At the r2SCAN on HSE06 geometries level, Sn on Si's site next to interstitial F in diamond cubic Si (space group Fd-3m) (charge 0, spin 1/2, about Cs symmetry, nucleus: Si with 4 Si at 2.33 to 2.37 Å, 3.22 Å from the atom with the most spin, mean of 2 alike) (remark: this charge is never the stable one; probably depends on the cell's size) shows a Voronoi spin population of the atom of 0.019 electrons. According to DD-PBE0 on HSE06 geometries, a vacancy of Si in 4H-SiC (space group P63mc) (4H polytype, charge -3, spin 1/2, on the quasi-cubic site of Si, about Cs symmetry, nucleus: C with 3 Si at 1.78 to 1.79 Å, 3.39 Å from the atom with the most spin) has a Voronoi spin population of the atom of 0.014 electrons.